## BaVN3 in Cmcm
PET-OMat-S (machine-learned potential) results
remark: without LO-TO splitting
highest zone-center phonon: 1211 cm-1

## ordered Ga0.75Al0.25P in No. 156, neutral vacancy on the Ga sublattice (site 6 of 6), 48-atom cell
DFT (r2SCAN) results
mean outward shift of the defect site's first shell of neighbours: -0.097 Å
largest shift of a host atom: 0.142 Å

## YAgSe2 in No. 164, (10-10) face, 13.9 Å film
hybrid DFT (HSE06) results
mean distance to the nearest neighbour: 2.814 Å
distance between the film's outermost nuclei: 12.72 Å
shortest distance between two atoms: 2.767 Å

## pyrite copper disulphide, neutral vacancy on the Cu sublattice, 24-atom cell
DFT (r2SCAN) results
mean outward shift of the defect site's first shell of neighbours: 0.085 Å
largest shift of a host atom: 0.102 Å

## La2Ni2Sn in No. 127, (100) face, 11.2 Å film
DFT (PBEsol) results
surface energy: 1.20 J/m2

## AgCuF3 in Pnma, (001) surface, 11.0 Å film
DFT (r2SCAN) results
remark: doubtful
surface energy: 0.36 J/m2

## La2TaN3O in No. 71
DD-r2SCANH results
calculated widest gap near the Fermi level: 1.336 eV
calculated gap between filled and empty levels: 1.336 eV

## Pb6Se5Te in No. 164, (10-10) face, 3.8 Å film
DFT (PBEsol) results
ionization potential: 4.49 eV

## Na2TiTeO6 in No. 146, substitutional S on the O site (site 2 of 2), 1 in 18
r2SCAN+D3(BJ) results
calculated widest gap near the Fermi level: 2.279 eV
calculated gap between filled and empty levels: 2.279 eV

## Zr2CoNiSb2 in No. 43, substitutional Rh on the Co site, 1 in 4
hybrid DFT (HSE06) results
density of states within about 0.4 eV of the Fermi level: 0.349 states/eV per atom

## V5Cr3 in P4/mmm, (110) surface, 4.1 Å film
hybrid DFT (HSE06) results
remark: doubtful: it includes the strain energy of another functional's geometry
surface energy: 3.09 J/m2

## CrTaF6 in No. 123
DFT (r2SCAN) results
volume: 16.1 Å³/atom

## Ba2InO3Br in P4/nmm, (100) surface, 4.2 Å film
DFT (PBEsol) results
surface energy: 0.61 J/m2

## Sc5GeS5 in No. 12, (010) face, 7.8 Å film
v2-sregTM results
work function: 3.72 eV

## AlB7N4P4 in No. 8, 2D form, 2 layers
r2SCAN+D3(BJ) results
calculated band gap: 0.00 eV

## SnHfSe3 in No. 11, 2D form, 1 layer
DFT-LDA results
remark: doubtful: it includes the strain energy of another functional's geometry
formation energy: -0.85 eV/atom

## VCr2Pt8 in Immm, (001) surface, 17.3 Å film
r2SCAN+rVV10 results
remark: doubtful: it includes the strain energy of another functional's geometry
surface energy: 2.43 J/m2

## Hf4SbAs2P in P-6m2, In substituting for Sb, 1 in 4
DFT (r2SCAN) results
density of states within about 0.4 eV of the Fermi level: 0.360 states/eV per atom

## Ca4Bi2Sb in No. 122, neutral vacancy on the Bi sublattice, 28-atom cell, from the pure elements
PET-MAD-S 1.6 (machine-learned potential) results
formation energy: 0.97 eV

## Nb2Mo2O11 in No. 166
MACE-MPA-0+D3(BJ) (machine-learned potential) results
lowest optical phonon at the zone centre (negative if imaginary): 30.25 cm⁻¹

## Fe6SiGe2 in P-62m, (10-10) surface, 22.3 Å film
DFT (r2SCAN) results
magnetic moment: 1.52 μB/atom

## akimotoite (MgSiO3) in R-3, Zr substituting for Mg, 1 in 8
r2SCAN+D3(BJ)-ATM results
substitution energy: 4.44 eV

## ordered PbSe0.5Te0.5 in No. 141, (100) face, 9.4 Å film
PET-OMat-S (machine-learned potential) results
surface energy: 0.18 J/m2

## TaAg6Pt2 in No. 71
PET-OMAD-S (machine-learned potential) results
shear modulus (Hill average): 44.01 GPa
Young's modulus (Hill average): 119.9 GPa
highest zone-centre vibration of the computed cell: 184.9 cm⁻¹
Poisson's ratio (Hill average): 0.362
longitudinal speed of sound in a polycrystal: 3.845 km/s
transverse speed of sound in a polycrystal: 1.787 km/s

## NaPdTl2F6 in No. 139, (100) face, 5.9 Å film
hybrid DFT (HSE06) results
density of states within about 0.2 eV of the Fermi level: 0.483 states/eV per atom

## CsCl-type thorium monoantimonide
DFT (r2SCAN) results
density of states within about 0.2 eV of the Fermi level: 0.921 states/eV per atom
mean Fermi velocity: 4.312 10⁵ m/s

## ordered Cd0.5Zn0.5Te in No. 8, substitutional Li on the Zn site (site 3 of 4), 1 in 12
DFT (PBEsol) results
calculated widest gap near the Fermi level: 0.697 eV
calculated gap between filled and empty levels: 0.000 eV

## Hf2Pt3Pd in No. 99, (110) face, 9.7 Å film
r2SCAN+SOC results
remark: doubtful: it includes the strain energy of another functional's geometry
surface energy: 1.56 J/m2

## TeO3 in R-3c, (10-10) surface, 5.7 Å film
hybrid DFT (HSE06) results
electron affinity: 7.27 eV

## ZrAg3S4 in P-43m, neutral Ag-on-Zr antisite, 32-atom cell
DFT (r2SCAN) results
mean outward shift of the defect site's first shell of neighbours: 0.037 Å
largest shift of a host atom: 0.087 Å

## RbSrCl3 in No. 62, (001) face, 7.6 Å film
HISS results
remark: doubtful: it includes the strain energy of another functional's geometry
surface energy: 0.24 J/m2

## KHI2 in I4/mcm, (100) surface, 11.8 Å film
hybrid DFT (HSE06) results
calculated band gap: 4.80 eV